First-principles data

compound  space group  theory  K0 [GPa]
Hf2V3Ni  No. 166  PET-OMat-S (machine-learned potential)  142